HSE06 gives Ru on the Zr site in monoclinic ZrO<sub>2</sub> (charge -1, spin 1/2, about C1 symmetry, nucleus: Zr with 7 O at 2.05 to 2.29 Å, 3.33 Å from the atom with the most spin) (remark: not checked against measurements) a ⁹¹Zr nuclear quadrupole coupling constant (NQCC) of -26.4 MHz and a η of 0.09.